Calculated properties

1. GaN (gallium(III) nitride), F_N-Va_Ga complex, charge +1, spin 1, about Cs symmetry, nucleus: Ga with 4 N at 1.87 to 1.98 Å, 4.68 Å from the atom with the most spin: PBEsol on HSE06 geometries (remark: the ground state is unsure; the isotropic part lacks core polarization) isotropic ⁶⁹Ga hyperfine coupling a -18.4 MHz, axial ⁶⁹Ga hyperfine coupling b (A∥ = a + 2b) 1.42 MHz